Simulation summary

At the RPBE level, a complex of the Ru vacancy and a C interstitial in Ru2Si (space group Pnma) (vacancy on the 4c Ru site whose nearest neighbor is Si at 2.45 Å) (remark: not checked against measurements) shows a defect formation energy relative to the lowest-energy C site at the Ru-rich limit where a native defect becomes spontaneous of 1.29 eV, a defect formation energy relative to the lowest-energy C site at the Si-rich limit where a native defect becomes spontaneous of 0.64 eV and a ΔEf relative to the most stable C site (midpoint chemical potentials) of 0.97 eV.